{"compound": "monoclinic Cu2GeTe3", "space_group": "Cc, no. 9", "method": "r2SCAN", "density of states within about 0.4 eV of the Fermi level [states/eV per atom]": 0.195, "energy relative to the Imm2 order [meV/atom]": 2.253}
{"compound": "Ag3BiO4", "space_group": "P1", "method": "PBEsol", "density of states within about 0.4 eV of the Fermi level [states/eV per atom]": 0.496, "energy relative to the I-42m order [meV/atom]": -86.38}
{"compound": "Sr6LiMgIn4", "space_group": "C2/m", "system": "-1.5% uniaxial strain along [100]", "method": "PBEsol", "density of states within about 0.4 eV of the Fermi level [states/eV per atom]": 0.711}
{"compound": "tetragonal Zr4RhGa", "space_group": "P4/mcc, no. 124", "method": "r2SCAN", "density of states within about 0.4 eV of the Fermi level [states/eV per atom]": 1.153}
{"compound": "cubic SiTe2", "space_group": "Pa-3, no. 205", "method": "r2SCAN+rVV10", "density of states within about 0.4 eV of the Fermi level [states/eV per atom]": 0.552}
{"compound": "monoclinic TiCrNb16", "space_group": "C2/m, no. 12", "method": "r2SCAN", "density of states within about 0.4 eV of the Fermi level [states/eV per atom]": 1.341}
{"compound": "trigonal Hf2ZrNbS8", "space_group": "P3m1, no. 156", "system": "+1.6% axial strain in the [1-100] direction", "method": "HSE06+D3(BJ)", "remark": "doubtful: the run may have ended in a false, metastable or unconverged electronic or spin state", "density of states within about 0.4 eV of the Fermi level [states/eV per atom]": 0.146}
{"compound": "triclinic Y2FeCoGe4", "space_group": "P1, no. 1", "method": "HSE06", "density of states within about 0.4 eV of the Fermi level [states/eV per atom]": 0.346}
{"compound": "FePdCu2", "space_group": "I-4m2", "system": "spins parallel", "method": "r2SCAN", "density of states within about 0.4 eV of the Fermi level [states/eV per atom]": 0.671, "spin polarisation near the Fermi level [%]": -61.62, "largest spin moment on one atom [μB]": 3.341}
{"compound": "tetragonal VNi2Si3", "space_group": "P-4m2, no. 115", "method": "PBEsol+SOC", "density of states within about 0.4 eV of the Fermi level [states/eV per atom]": 0.661}
{"compound": "tetragonal Ag2Cu2O3", "space_group": "I41/amd, no. 141", "system": "at 6 GPa", "method": "WC", "remark": "doubtful", "density of states within about 0.4 eV of the Fermi level [states/eV per atom]": 0.433, "largest spin moment on one atom [μB]": 0.086}
{"compound": "trigonal PdNi6Au3Sn2", "space_group": "P-3m1, no. 164", "method": "SOGGA", "density of states within about 0.4 eV of the Fermi level [states/eV per atom]": 0.816}
{"compound": "FePd3Pt5", "space_group": "Imm2", "system": "spins alternating (110) planes", "method": "PBEsol", "density of states within about 0.4 eV of the Fermi level [states/eV per atom]": 1.102, "largest spin moment on one atom [μB]": 3.324, "energy relative to the ferromagnetic start [meV per Fe atom]": 93.24}
{"compound": "PdMn", "space_group": "P4/mmm", "method": "LDA", "density of states within about 0.4 eV of the Fermi level [states/eV per atom]": 0.794, "largest spin moment on one atom [μB]": 3.236, "measured": "PdMn (CuAuI type, P4/mmm): ordered moment = 4.4 μB (for Mn, 298 K, neutron diffraction)"}
{"compound": "monoclinic In5Ga3P8", "space_group": "C2/m, no. 12", "method": "r2SCAN", "density of states within about 0.4 eV of the Fermi level [states/eV per atom]": 0.430}
{"compound": "orthorhombic Fe5Ru4Si3", "space_group": "Imm2, no. 44", "method": "r2SCAN", "density of states within about 0.4 eV of the Fermi level [states/eV per atom]": 0.552, "spin polarisation near the Fermi level [%]": -4.99, "largest spin moment on one atom [μB]": 3.075}